When trigonal InAu<sub>2</sub>PdCo [#156] is calculated with HISS, the magnetic moment per atom is 0.00 μ_B/atom.

When tetragonal Co<sub>2</sub>ZrP<sub>2</sub> [#139] is calculated with optPBE-vdW, the magnetic moment per atom is 0.21 μ_B/atom.

When tetragonal Ag<sub>2</sub>Ni<sub>4</sub>MoTi [#115] is calculated with r2SCAN, the magnetic moment per atom is 0.52 μ_B/atom.

When tetragonal Al<sub>4</sub>Co<sub>5</sub>Ru [#123] (at p = 5 GPa) is calculated with MN15-L, the magnetic moment per atom is 0.44 μ_B/atom.

We ran LDA on Fe3Ni [Immm] (on the lattice of Fe3Pt) and found that its magnetic moment per atom is 2.18 μ_B/atom.

When tetragonal HgNiPt<sub>4</sub> [#123] is calculated with AM05+SOC, the magnetic moment per atom is 0.18 μ_B/atom.

When Mn5CoZn4 [P4/mmm] is calculated with HSE06, the magnetic moment per atom is 2.19 μ_B/atom.

When orthorhombic Pb<sub>4</sub>Mn [#69] (under biaxial strain of +1% in the (001) plane) is calculated with PBEsol (remark: not the ground state), the magnetic moment per atom is 0.00 μ_B/atom.

We ran vdW-DF-cx on orthorhombic V<sub>2</sub>MgO<sub>5</sub> [#63] (+2.4% uniaxial deformation along [001]) and found that its magnetic moment per atom is 0.25 μ_B/atom.

When tetragonal Ni<sub>8</sub>Mg [#139] (FM ordering) is calculated with PBEsol, the magnetic moment per atom is 0.40 μ_B/atom.

We ran PBEsol on monoclinic Au<sub>5</sub>Mn<sub>2</sub> [#12] (FM ordering) and found that its magnetic moment per atom is 1.19 μ_B/atom.

When tetragonal Al<sub>2</sub>Mn [#123] (120° spin-spiral state) is calculated with PBEsol, the magnetic moment per atom is 0.00 μ_B/atom.

We ran HSE06 on cubic Co<sub>4</sub>RuW [#216] and found that its magnetic moment per atom is 1.32 μ_B/atom.

We ran HSE06 on cubic GaMn<sub>2</sub>S<sub>4</sub> [#227] (remark: not the ground state) and found that its magnetic moment per atom is 1.29 μ_B/atom.

When monoclinic Al<sub>4</sub>CoNb<sub>2</sub> [#8] (opposite spins on successive (010) layers) is calculated with r²SCAN+rVV10, the magnetic moment per atom is 0.00 μ_B/atom.

When rhombohedral Zn<sub>2</sub>SbFe<sub>3</sub>O<sub>8</sub> [#166] is calculated with optPBE-vdW, the magnetic moment per atom is 0.93 μ_B/atom.